Simulation summary

formula; space group; case; method; result; experimental value
Fe3GaBi; R-3m, #166; (0001) biaxial strain, ε = -0.8%; PET-OMat-S (machine-learned potential); "energy relative to the unstrained structure 1.217 meV/atom; mean biaxial stress (tension positive) -1.612 GPa"; -
Ba2OTe; R-3m; -; PBE; "density 5.470 g/cc; average distance from each atom to its closest neighbor 3.068 Å; cell length a 4.409 Å; length of lattice vector c 22.62 Å; average distance from the Ba site to its 3 nearest neighbors 2.952 Å"; -
CsCl-type RbBr; -; constrained to the CsBr lattice; PBE+D3(BJ); ε(0) 13.9; unstrained RbBr (rock salt, Fm-3m): static permittivity 5
Hf2TaSe6; -; freestanding sheet, in-plane εxx = εyy = +1.6%; LDA; vacuum work function 5.21 eV; -
Ba2PbSn3O9; P4/mmm, #123; uniaxial strain ε = +1% along [100]; r2SCAN; "length of lattice vector c 12.32 Å; density 7.748 g/cc; average distance from each atom to its closest neighbor 2.225 Å; shortest O–neighbor distance in the first coordination shell 2.026 Å; d_max from O to its first coordination shell 2.080 Å; ⟨ε⊥⟩ -0.241 %"; -
PbPSe3; P21/c, #14; -; LDA; orientationally averaged effective hole mass (harmonic average) 0.853 mₑ; -
InGaAlSb3; P1; P1 order with 56% unlike pairs; PBEsol; total-energy difference E − E(ordered Cm) 0.139 meV/atom; -
cubic perovskite CsHgCl3; -; -; PBE+D3(BJ); minimum optical phonon frequency ω_min at the Γ point (imaginary modes negative) 36.28 cm^-1; -
Rb2NiTe2; Immm; -2% uniaxial strain along [010]; r²SCAN+rVV10; "energy relative to the unstrained structure 1.380 meV/atom; uniaxial stress (+ tensile, − compressive) -0.660 GPa"; -
RuCuAl2; Cmme, #67; uniaxial strain ε = -2.4% along [100]; r2SCAN; average volume per atom 13.0 Å³ per atom; -
LuTi2S4I; P4/mmm, #123; -; PBE; average volume per atom 25.3 Å³ per atom; -
CuAu-ordered InGaP2; P-4m2; -; PBE; "Hill-averaged shear modulus GH 38.94 GPa; E_VRH 97.73 GPa; elastic stiffness c11 124.3 GPa; elastic stiffness c12 25.16 GPa; elastic stiffness c13 48.62 GPa"; -
CdCuZnTe3; Imm2, #44; uniaxial strain ε = +1% along [010]; PBEsol; "cell length a 4.279 Å; unit cell dimension b 4.352 Å; length of lattice vector c 18.43 Å; density 6.041 g/cc; average distance from each atom to its closest neighbor 2.609 Å; shortest Cd–neighbor distance in the first coordination shell 2.785 Å"; -
Ba4MnFeO6; Cc, #9; -; PBE+U; formation enthalpy -2.54 eV/atom; -
LuYIn2O6; Imm2, #44; -; PBEsol; formation enthalpy -2.49 eV/atom; -
Ge; Ia-3, #206; under biaxial strain of -3% in the (111) plane, other dimensions fixed; PET-OMat-S (machine-learned potential); "energy relative to the unstrained structure 18.03 meV/atom; mean biaxial stress (tension positive) -4.808 GPa"; -
KSc2CrF10; Pmma; -; PBE+U; maximum local spin moment 2.910 μ_B; -
AgCu2Sn; F-43m, #216; -; revPBE; "electronic density of states near the Fermi level (within about 0.2 eV) 0.232 states/eV per atom; average band velocity magnitude at EF 11.40 10⁵ m/s"; -
Pb2ZrTiO6; Pmm2; +1.5% biaxial strain in the (010) plane; HSE06; calculated Eg (direct) 3.637 eV; -
GeCu2O4; I-42m, #121; -; r2SCAN; electronic density of states near the Fermi level (within about 0.2 eV) 0.445 states/eV per atom; -
Si2GeN4; P21/m, #11; uniaxial strain ε = +2% along [100]; LDA; "orientationally averaged effective hole mass (harmonic average) 1.162 mₑ; energy relative to the unstrained structure 3.545 meV/atom; uniaxial stress (+ tensile, − compressive) 5.376 GPa"; -
Ge6SeTe5; Cm, #8; -; PBEsol; B0 45 GPa; -
Ta3Mo3C4Si2; P-3m1; -; SevenNet-l3i5 (machine-learned potential); average volume per atom 12.7 Å³ per atom; -
SnGeIn2Te5; R3m, #160; -; optB88-vdW; electronic density of states near the Fermi level (within about 0.2 eV) 0.305 states/eV per atom; -